r2SCAN gives InSeO4F (C2/m) a computed least direct gap slope with log volume of -2.79 eV and a hydrostatic bulk modulus of 35.9 GPa.
r2SCAN+U predicts that Fe3Na2Cl8 (R-3) has a computed least direct gap slope with log volume of 0.57 eV, a log moment slope with log volume of 0.00 and a hydrostatic bulk modulus of 28.1 GPa.
r2SCAN+rVV10 gives C5H4CdN10 (P-1) a computed least direct gap slope with log volume of -0.99 eV and a hydrostatic bulk modulus of 15.2 GPa.
r2SCAN+rVV10 predicts that C22H28Cd2Cl2N4O6 (P-1) has a computed least direct gap slope with log volume of 1.27 eV and a hydrostatic bulk modulus of 11.9 GPa.
r2SCAN predicts that W2ZrO8 (Pmn2_1) has a computed least direct gap slope with log volume of -0.17 eV and a hydrostatic bulk modulus of 74.2 GPa. Experiment gives W2ZrO8 (cubic, P213) a bulk modulus of 72.5 GPa.
r2SCAN predicts that Ti4Ba2O9F2 (C2/m) has a computed least direct gap slope with log volume of -1.57 eV and a hydrostatic bulk modulus of 133 GPa.
r2SCAN+rVV10 predicts that BiAgSrS3 (P2_1/m) has a computed least direct gap slope with log volume of -2.76 eV and a hydrostatic bulk modulus of 50.9 GPa.
r2SCAN+U predicts that V6KO11 (P2_1) has a computed least direct gap slope with log volume of 0.84 eV, a log moment slope with log volume of 0.15 and a hydrostatic bulk modulus of 177 GPa.
r2SCAN predicts that WInO4F (C2/m) has a computed least direct gap slope with log volume of 0.77 eV and a hydrostatic bulk modulus of 18.5 GPa.
r2SCAN gives CrGa2InS6 (C2/c) a computed least direct gap slope with log volume of -1.79 eV, a log moment slope with log volume of 0.38 and a hydrostatic bulk modulus of 76.9 GPa.
r2SCAN+rVV10 predicts that stannite SnCdCu2Te4 has a computed least direct gap slope with log volume of -2.75 eV and a hydrostatic bulk modulus of 51.7 GPa.
r2SCAN+U gives BaCo(SeO3)2 (Pnma) a computed least direct gap slope with log volume of 1.98 eV, a log moment slope with log volume of -0.01 and a hydrostatic bulk modulus of 50.2 GPa.
r2SCAN predicts that full-Heusler AlNbFe2 has a computed least direct gap slope with log volume of 2.59 eV and a hydrostatic bulk modulus of 227 GPa.
r2SCAN gives RbScO2 (P63/mmc) a computed least direct gap slope with log volume of -1.27 eV and a hydrostatic bulk modulus of 106 GPa.
r2SCAN+U predicts that sarcopside-type Ni3P2O8 has a computed least direct gap slope with log volume of -1.92 eV, a log moment slope with log volume of 0.04 and a hydrostatic bulk modulus of 109 GPa.
r2SCAN+U gives TlFeS2O8 (R-3) a computed least direct gap slope with log volume of 3.11 eV, a log moment slope with log volume of 0.00 and a hydrostatic bulk modulus of 27.4 GPa.